Y2O3 (Ia-3): calculated and measured properties

Lattice thermal conductivity at 300 K
- lab: 13.4 W/(m K) (thermal conductivity, cubic, single crystal)
- calculated, Boltzmann equation in PET-MAD, on a structure that the potential relaxed and DFT didn't, by the Boltzmann equation in a learned potential: 12.29 W/(m K)
- calculated, Boltzmann equation in PET-OMat, on a structure that the potential relaxed and DFT didn't, by the Boltzmann equation in a learned potential: 11.23 W/(m K)